Simulation summary

Q³ α-cristobalite SiO2(101) surface (4.9 SiOH nm⁻²), band of the bend of OH bonded to Hf and Si (one mode per cell) at the reacting site after the step O-H* + Hf(NEt2)4 → O-Hf(NEt2)3* + HNEt2, 1.6 nm² cell; r²SCAN+rVV10 (remark: not checked against measurements; the product may have lower forms); infrared intensity (per cell, field normal to the surface) 20 km/mol